Calculated properties

Mg2CdZnS4 in Pmn21, (100) face by r2SCAN => surface energy per unit area 0.56 J/m^2
Y2Zn5Si in Cmcm, (131) face by r2SCAN+rVV10 => surface energy per unit area 1.64 J/m^2